DFT-r2SCAN run on low-density a-InGaZnO4 model with ρ = 5.53 g·cm⁻³, O atom (neighbours Ga at 1.88 Å (which has 4 O), In at 2.12 Å (5 O), In at 2.18 Å (5 O); 2.89 Å from the defect) at an O vacancy (charge +2; the missing O was bonded to 3 In; nearest metals In at 2.3 Å, In at 2.4 Å, In at 3.0 Å, Ga at 3.5 Å and In at 3.6 Å) (remark: such values missed their lab check; a learned potential made the glass; includes a lasting rearrangement of the glass; the sign means little, as η is near 1) finished: electric quadrupole coupling constant C_Q of the O-17 nucleus = 4.21 MHz, electric-field-gradient (EFG) asymmetry η = 0.98